Calculated properties

monoclinic AlPS$_{4}$ (aluminium thiophosphate) (C2/m, #12) by r2SCAN+rVV10 -> EFG tensor eigenvalue V$_{zz}$ for Al -2.03 ×10²¹ V/m², aluminum electric field gradient (EFG) asymmetry parameter 0.20, Al quadrupolar coupling magnitude 7.19 MHz, highest Al NQR frequency 2.14 MHz, EFG tensor eigenvalue V$_{zz}$ for P 2.19 ×10²¹ V/m², phosphorus electric field gradient (EFG) asymmetry parameter 0.83
hexagonal Ga$_{2}$Ni$_{3}$Sr (P6/mmm, #191) by DFT (r2SCAN) -> EFG tensor eigenvalue V$_{zz}$ for Sr 5.40 ×10²¹ V/m², strontium electric field gradient (EFG) asymmetry parameter 0.00, Sr quadrupolar coupling magnitude 39.9 MHz, highest Sr NQR frequency 6.64 MHz, EFG tensor eigenvalue V$_{zz}$ for Ni 0.17 ×10²¹ V/m², nickel electric field gradient (EFG) asymmetry parameter 0.11
tetragonal Zn$_{2}$HfGe (P4/mmm, #123) by DFT (r2SCAN) -> EFG tensor eigenvalue V$_{zz}$ for Hf -3.68 ×10²¹ V/m², hafnium electric field gradient (EFG) asymmetry parameter 0.00, Hf quadrupolar coupling magnitude 300 MHz, highest Hf NQR frequency 64.3 MHz, EFG tensor eigenvalue V$_{zz}$ for Zn -4.87 ×10²¹ V/m², zinc electric field gradient (EFG) asymmetry parameter 0.93
monoclinic Al$_{2}$Ga$_{5}$Zn$_{4}$ (C2/m, #12) by DFT (r2SCAN) -> EFG tensor eigenvalue V$_{zz}$ for Al -1.84 ×10²¹ V/m², aluminum electric field gradient (EFG) asymmetry parameter 0.85, Al quadrupolar coupling magnitude 6.52 MHz, highest Al NQR frequency 1.77 MHz